First-principles data

When an O atom (bonded to 2 In, 1 Ga and 1 Zn; 3.03 Å from the defect) at an O vacancy holding one H (charge -1; as H on metal; the missing O was bonded to 1 In, 1 Ga and 2 Zn; nearest metals Ga at 1.7 Å, Zn at 1.9 Å, In at 2.4 Å, Zn at 2.5 Å and Ga at 3.5 Å) in melt-quenched amorphous InGaZnO₄ (quench rate 3 K/ps) is calculated with r²SCAN (remark: such values missed their lab check; a learned potential made the glass; it may ionize in a larger cell; metals trap two of the electrons, and in HSE06 such forms are almost never as stable as charge +1), the C_Q(¹⁷O) is -2.09 MHz and the EFG asymmetry parameter η is 0.75.